hexagonal EuZrSi3O9 [P-6c2, hexagonal]
functional: r²SCAN
nearest neighbours (Si–O): 1.61 Å
nearest neighbours (Zr–O): 2.10 Å
nearest neighbours (Eu–O): 2.63 Å

Fr2KYbF6 [Fm-3m]
functional: r²SCAN
nearest neighbours (Yb–F): 2.14 Å
nearest neighbours (K–F): 2.58 Å
nearest neighbours (Fr–F): 3.35 Å

hexagonal CePuH2Cl4 [P-6m2, hexagonal]
functional: r²SCAN+rVV10
nearest neighbours (Ce–H): 2.26 Å
nearest neighbours (Pu–H): 2.26 Å
nearest neighbours (Pu–Cl): 2.86 Å
nearest neighbours (Ce–Cl): 2.89 Å

orthorhombic SrLaAgSe3 (strontium lanthanum silver selenide) [Cmcm, orthorhombic]
functional: r²SCAN+rVV10
nearest neighbours (Ag–Se): 2.62 Å
nearest neighbours (La–Se): 3.02 Å
nearest neighbours (Sr–Se): 3.10 Å